Computed values

compound, space group, theory, result
MgPb2SnSeS3, Pm, MACE-MPA-0 (machine-learned potential), volume 25.6 Å³/atom
Ba4 Cl5 P1, Immm, MACE-MPA-0 (machine-learned potential), bulk modulus 25 GPa
Al2 Ga1 In1 P4, P-42m, DFT (LDA), calculated band gap 1.40 eV
MoAl, Cmmm, DFT-r2SCAN, transverse speed of sound in a polycrystal 3.634 km/s; elastic Debye temperature 488.6 K